Simulation summary

optB86b-vdW run on InBP₂ [#160] (remark: doubtful: it includes the strain energy of another functional's geometry) finished: energy of formation = 0.1 eV per atom
PBE run on Cu₃AgI₄ [#215] finished: energy of mixing from CuI and AgI in the F-43m structure = 9.407 meV/atom
PBE run on Pb₂ZrTiO₆ [#6], P dopant on an O site (P_O) (next to 1 Zr), 1 in 18 finished: net spin moment of the cell = 1 μB, largest spin moment on one atom = 0.280 μB
RPBE run on Sr₃ZrTi₂O₉ [#65] finished: volume = 13 Å³ per atom